With r2SCAN meta-GGA, we obtain for the P(i) defect in MgZn3Se4 (P-43m, cubic) (ordered alloy) (remark: the guest may have taken a host atom's site) a distance from the P atom to its nearest neighbour, Se (charge +3) of 2.29 Å.